First-principles data

crystal  case  method  remark  result
gas-phase dissociation Se(NH2)(NHtBu)⁺ → Se(NHtBu) + NH2⁺  -  ωB97M-V//ωB97X-D3(BJ)  not checked against measurements; the ion is at best metastable  dissociation energy at 0 K 5.91 eV
the gas-phase oxidative addition Mo(C6H6)(CO)2 + Si2H6 → Mo(C6H6)(SiH3)2(CO)2  -  ωB97X-D3(BJ)  -  Hirshfeld charge on the Mo in the first reactant 0.32 e; Si-Si distance (reacting bond in the second reactant) 2.33 Å; Si-Si Mayer bond order (reacting bond in the second reactant) 0.95; Hirshfeld charge on the Si at the reaction site in the second reactant 0.2 e
loss of the cyclo-CCHCHCHCH ligand from Ir(cyclo-CCHCHCHCH)(CH2CHCHCH2)* to the Ir(100) surface, leaving Ir(CH2CHCHCH2)*  -  optB88-vdW//rev-vdW-DF2  this method puts whole depositions too far uphill; an adsorbate's ring lies on the surface, and has nearly left its metal  reaction energy (each species adsorbed separately) 0.34 eV
amorphous multicomponent oxide with In, Ga and Zn cations in a mole ratio of 1:1:4  In atom (with a share of the trapped electrons; neighbours O at 2.18, 2.22, 2.37 and 2.41 Å; nearest metal Zn at 2.70 Å; 1.45 Å from the defect) at an O vacancy with one H 3.0 Å away (charge -1; as H on metal; the missing O was bonded to 1 In and 2 Zn; the metals nearest to the vacant site are In at 1.5 Å, Zn at 1.7 Å, Zn at 2.6 Å, Ga at 3.1 Å and Zn at 3.1 Å)  r2SCAN  a learned potential made the glass; metals trap two of the electrons, and in HSE06 such forms are almost never as stable as charge +1  gain of s electrons in the atom's sphere (relative to the same atom without the defect) 0.20